DFT results

compound & symmetry & functional & film extinction coefficient at 248 nm & film n at 248 nm \\
\hline
Hg8Pb3 & P-1 & r2SCAN, with independent particles & 2.09 & 0.61 \\
tetragonal ScZr2In & P4/mmm, tetragonal & r2SCAN+rVV10, with independent particles & 1.86 & 1.62 \\
Sr4Fe4O11 & Cmmm & r2SCAN with the gap of HSE06, with independent particles & 1.80 & 1.51 \\
monoclinic ZrV3O9 & Cc, monoclinic & r2SCAN+U with the gap of HSE06, with independent particles & 0.76 & 2.74 \\
Mn4Nb2O9 & P-3c1 & r2SCAN with the gap of HSE06, with independent particles & 0.56 & 2.06 \\
tetragonal CrTa2O6 & P42/mnm, tetragonal & r2SCAN with the gap of HSE06, with independent particles & 0.27 & 2.51 \\
monoclinic Rb3Tl7Bi4 & C2/m, monoclinic & r2SCAN+rVV10, with independent particles & 2.06 & 0.95 \\
monoclinic Sc2NiSi & P21/m, monoclinic & r2SCAN, with independent particles & 1.95 & 2.00 \\
tetragonal Ta4FeGa & P4/mcc, tetragonal & r2SCAN, with independent particles & 2.43 & 2.42 \\
tetragonal V6AlGe & P4/mmm, tetragonal & r2SCAN, with independent particles & 2.64 & 1.72 \\
tetragonal iron hemiboride & I4/mcm, tetragonal & r2SCAN, with independent particles & 2.11 & 1.93 \\
orthorhombic RbSr2BiO5 & Immm, orthorhombic & r2SCAN with the gap of HSE06, with independent particles & 0.36 & 1.85 \\
monoclinic CoTi2O2(PO4)2 & P21/c, monoclinic & r2SCAN+U with the gap of HSE06, with independent particles & 0.41 & 2.54 \\
tetragonal Bi2IrO6 & P42/mnm, tetragonal & r2SCAN, with independent particles & 1.01 & 2.46 \\
Fe6CoAl & P4/mmm & r2SCAN, with independent particles & 2.22 & 1.27 \\
Ag2HgSe2 & P21/c & r2SCAN+rVV10 with the gap of HSE06, with independent particles & 2.08 & 2.35 \\
orthorhombic Cs3Tl7Bi4 & Immm, orthorhombic & r2SCAN+rVV10, with independent particles & 1.92 & 1.06 \\
tetragonal RbAu4Sn4 & P42/nmc, tetragonal & r2SCAN, with independent particles & 1.76 & 1.00 \\
hexagonal YRh3B2 & P6/mmm, hexagonal & r2SCAN, with independent particles & 1.94 & 2.07 \\
rhombohedral Rb3Ag3Bi2 & R-3m, rhombohedral & r2SCAN with the gap of HSE06, with independent particles & 1.63 & 1.41 \\
IrV3O9 & C2/c & r2SCAN with the gap of HSE06, with independent particles & 1.07 & 2.16 \\
orthorhombic LaCu & Pnma, orthorhombic & r2SCAN, with independent particles & 2.25 & 1.23 \\
triclinic MnFe4Ga & P-1, triclinic & r2SCAN, with independent particles & 2.10 & 1.58 \\
epsilon-cobalt monosilicide & - & r2SCAN+rVV10, with independent particles & 1.81 & 3.30 \\
AcHg2O & P21/m & r2SCAN, with independent particles & 1.38 & 1.13 \\
cubic Ru2FeSn & Fm-3m, cubic & r2SCAN, with independent particles & 1.95 & 1.71 \\
hexagonal ScMnGe & P-62m, hexagonal & r2SCAN, with independent particles & 2.00 & 2.21 \\
triclinic GeSiTe3 & P-1, triclinic & r2SCAN+rVV10 with the gap of HSE06, with independent particles & 1.87 & 2.70 \\
tetragonal Sc3MgAg4 & P4/mmm, tetragonal & r2SCAN, with independent particles & 1.48 & 1.89 \\
monoclinic LiTi3O6 & Cm, monoclinic & r2SCAN, with independent particles & 1.34 & 2.39 \\
cubic Sc6Ir2O & Fm-3m, cubic & r2SCAN, with independent particles & 2.13 & 1.73 \\
CdZnSe2 & Pna21 & r2SCAN+rVV10 with the gap of HSE06, with independent particles & 1.32 & 3.17 \\